Calculated properties

Pt5Ag (P4/mmm) / LDA / D(E) averaged from about 0.4 eV below to about 0.4 eV above EF 1.253 states/eV per atom
MgSe4TeZn4 (Imm2), (010)-oriented surface, film 8.2 angstroms in thickness / LDA / calculated direct band gap 1.747 eV
Ga4O7Sr (C2/c), Ca_Ga (site 2 of 2), substitution level 1/8 / HISS / calculated E_gap (HOMO-LUMO) 3.064 eV / total magnetic moment per cell 1 μ_B / largest local magnetic moment (spin contribution) 0.822 μ_B
GePt2 (P31m), Cu_Ge (site 1 of 2), substitution level 1/9 / GGA-PBEsol (remark: doubtful) / substitutional energy 1.4 eV
O4TiV (I41md) / PBEsol+DMFT / largest local d moment surviving at long times in the paramagnet 0.748 μ_B / largest instantaneous d-shell magnetic moment 1.575 μ_B
Ga2In3P2Sb3 (R3m), (11-20)-oriented surface, film 4.3 angstroms in thickness / HISS+SOC / E_vac − E_CBM 3.6 eV
As3Sc8SiTe4 (R-3m), neutral Si_Te (site 2 of 2), 32-atom supercell, referenced to the pure elements / PET-OMat-S (machine-learned potential) / formation enthalpy 1.5 eV
SrCaMgAsSb (Cmc21), (100) surface, 4.5 Å film / BLYP (remark: doubtful: it includes the strain energy of another functional's geometry) / surface energy σ 0.6 J/m^2
V5As3 (C2/c), P substituting for As (next to 2 As and 8 V), 1 in 12 / r²SCAN / substitutional energy -1.2 eV
AlIn2N4Sc (R3m) / r²SCAN / a-axis length 3.167 angstrom / c 31.00 angstrom / mass density 6.615 g cm⁻³ / average distance from each atom to its closest neighbor 2.214 angstrom / minimum nearest-neighbour distance 2.130 angstrom
ordered inverse spinel Mg2O4Ti, Sb_Mg (4-fold site), substitution level 1/8 / vdW-DF-cx (remark: doubtful: it includes the strain energy of another functional's geometry) / substitutional energy 6.0 eV
Pb3Si2Zn (Pn-3m) / r²SCAN / E_form 0.4 eV/atom
Pb7S5Se2 (P-1), Bi_Pb (site 1 of 4), substitution level 1/14 / r²SCAN+rVV10 / calculated largest energy gap near the Fermi level 0.460 eV / calculated E_gap (HOMO-LUMO) 0.000 eV
IrRhSi2Zn4 (P-6m2) / PET-MAD-S 1.6 (machine-learned potential) (remark: without LO-TO splitting) / highest optical phonon frequency at Γ 391 1/cm
Al27Cu2Ni16 (C2/m), closely spaced dopants / mBEEF (remark: doubtful: it includes the strain energy of another functional's geometry) / pair interaction energy (negative = attractive) 0.011 eV
MoTe4Zr (Cm), 2D sheet, 1-layer slab / rev-vdW-DF2 / vacuum work function 5.2 eV
Au2IrMg3 (P4/mmm) / HSE06 / D(E) averaged from about 0.2 eV below to about 0.2 eV above EF 0.222 states/eV per atom
GeMoPt2Si2, (010) thin film, roughly 9 angstroms thick, using the ordered phase's crystallographic axes, outermost silicon atoms replaced by vanadium / HSE06 / vacuum work function 3.8 eV
CoPdGe2Si2 (R3m), (11-20) surface, 4.0 Å film / HSEsol / vacuum work function 4.7 eV
AgCs2NbS4 (Fddd), (010)-oriented surface, film 17.6 angstroms in thickness / HSE06 / E_vac − E_CBM 2.6 eV
S2TeTl2 (Cmc21), (110)-oriented surface, film 11.9 angstroms in thickness / GGA-PBEsol / E_vac − E_CBM 3.9 eV
CoPt2Ni (I4/mmm), (100) surface, 5.7 Å film / HSE06 (remark: doubtful: the cells may be in different spin or electronic states, so their differences needn't come from the stated change) / D(E) averaged from about 0.2 eV below to about 0.2 eV above EF 0.354 states/eV per atom / spin polarization P close to the Fermi level -43.62 % / largest local magnetic moment (spin contribution) 2.605 μ_B
Al9Cu2Pt4 (P-1), neutral Cu_Pt (next to 8 Al, 1 Cu and 2 Pt), supercell of 30 atoms / OFR2 / D(E) averaged from about 0.4 eV below to about 0.4 eV above EF 0.216 states/eV per atom
AgBSe2 (P-1), sheet, 2 layers / r²SCAN+D3(BJ) / energy of cleavage 0.2 J/m^2
Br4Cl4Li3Mn2Na (Pm) / r²SCAN (remark: doubtful) / mh* (harmonic average over directions) 2.281 m_e
La6PtS2Se3 (P-1), neutral C_i, 36-atom supercell, referenced to the pure elements / r²SCAN+SOC (remark: doubtful: it includes the strain energy of another functional's geometry) / formation enthalpy 1.8 eV
NiVZr (Amm2), neutral antisite vanadium on the Ni sublattice (next to 2 Ni, 4 V and 6 Zr), supercell of 36 atoms / r²SCAN+rVV10 / D(E) averaged from about 0.4 eV below to about 0.4 eV above EF 1.105 states/eV per atom
NbW2MoS8 (Pm), sheet, 1 layer / HLE17 / vacuum work function 7.3 eV
Al3RhSc3Sn2 (P-62m), (10-10)-oriented surface, film 6.0 angstroms in thickness / GGA-PBEsol / surface energy σ 1.2 J/m^2
Lu2TlF7 (Cmmm), (100) surface, 13.7 Å film / r²SCAN+SOC (remark: doubtful: it includes the strain energy of another functional's geometry) / surface energy σ 0.5 J/m^2
CrFe2Ni9 (P4/mmm), Mn_Fe, substitution level 1/8 / r²SCAN / D(E) averaged from about 0.4 eV below to about 0.4 eV above EF 0.719 states/eV per atom / spin polarization P close to the Fermi level -5.00 % / total magnetic moment per cell 59.52 μ_B / largest local magnetic moment (spin contribution) 3.665 μ_B
Ta5Rh4Pd (P4/mmm), (101) surface, 11.2 Å film / r²SCAN / D(E) averaged from about 0.2 eV below to about 0.2 eV above EF 0.777 states/eV per atom